Simulation summary

cubic Bi3FO4 (#197) by r²SCAN -> volume per atom 17 A^3/atom
Th3NiPt2 (Cmcm), (130) surface, no spin by r²SCAN -> E_vac − E_F 3.2 eV
triclinic BrCdF15Pd7 (#1) by r²SCAN0 -> largest atomic magnetic moment 1.51 Bohr magnetons, saturation magnetisation μ_0M_s 0.07 T, FM stabilisation energy against the most favourable competing order -27.9 meV per magnetic atom
monoclinic AsBeIZn (#11) by r²SCAN+rVV10 -> net magnetic moment μ 0.0 μ_B/atom
tetragonal ordered Hf0.125Ti0.875O2 (#111) by r²SCAN -> volume per atom 12 A^3/atom
YTc2 (Fd-3m) by r²SCAN -> ΔE_f -0.1 eV/atom
tetragonal GeNi2Pt2Zn3 (#123), (104) face, nonmagnetic calculation by r²SCAN -> E_vac − E_F 4.9 eV
MgZn2Be3S6 (Pna21), (010) surface by r²SCAN -> E_vac − E_VBM 6.7 eV
Ti2BO (R-3m), (0001) surface by r²SCAN -> γ_surf 2.0 J/m2
W6OBr3Cl7 (R32) by r²SCAN+rVV10 -> ΔE_f -0.8 eV/atom
orthorhombic AlAsCs2LiP (#64) by r²SCAN+rVV10 -> calculated band gap 1.6 eV
tetragonal Bi2PbSr (#123) by r²SCAN+rVV10 -> modulus of elasticity in shear 11 GPa, Young modulus 31 GPa
rhombohedral La3NSn (#166) by r²SCAN -> ρ 6.78 g/cm³, decomposition energy ΔE_d (compound minus competing phases) 26 meV atom⁻¹, cohesive energy (E_coh) 5.09 eV/atom, electronic DOS g(E_F) 0.68 per eV per atom
tetragonal AlRu2Si2 (#139) by r²SCAN -> ρ 7.25 g/cm³, cohesive energy (E_coh) 5.76 eV/atom, electronic DOS g(E_F) 0.228 per eV per atom
trigonal SnTe8 (#152) by r²SCAN+rVV10 -> net magnetic moment μ 0.0 μ_B/atom
rhombohedral Cu2Ga (#160) by GGA-PBEsol -> ρ 8.68 g/cm³, electronic DOS g(E_F) 0.18 per eV per atom
pyrochlore yttrium hafnate (#227), (111) face by r²SCAN+rVV10 -> γ_surf 1.2 J/m2
ZnScInSnO6 (R3) by G₀W₀@r²SCAN (with r²SCAN's spin-orbit coupling added) -> calculated spin-orbit-corrected G0W0 minimum direct gap 4.53 eV, calculated energy difference between the lowest direct and fundamental quasiparticle gaps (G₀W₀ including spin–orbit coupling) 0.35 eV
LuOs2B2 (Fddd) by r²SCAN -> volume per atom 14 A^3/atom
BaPtO3 (P63/mmc) by r²SCAN -> net magnetic moment μ 0.0 μ_B/atom
tetragonal CsN3Zr2 (#139) by HSE -> calculated minimum direct energy gap 1.90 eV, calculated band-gap energy (incl. SOC) 1.85 eV
trigonal O9Sb2Zn4 (#165) by r²SCAN -> net magnetic moment μ 0.0 μ_B/atom
TlAgMg3Te5 (P1), (001) surface by r²SCAN+rVV10 -> γ_surf 0.5 J/m2
orthorhombic YSi (yttrium monosilicide) (#62) by r²SCAN -> modulus of elasticity in shear 71 GPa, Young modulus 171 GPa